Computed values

An interstitial C atom (Cᵢ) in diamond cubic silicon (Fd-3m) (charge +1, spin 1/2, about C2v symmetry, nucleus: Si with 1 C at 1.85 Å and 3 Si at 2.34 to 2.45 Å, 1.85 Å from the atom with the most spin, mean of 2 alike) was studied in HSE (remark: the isotropic part lacks core polarization), where its ²⁹Si isotropic hyperfine coupling constant equals 32.0 MHz and its silicon-29 dipolar hyperfine coupling constant (A∥ − A_iso)/2 equals 0.42 MHz.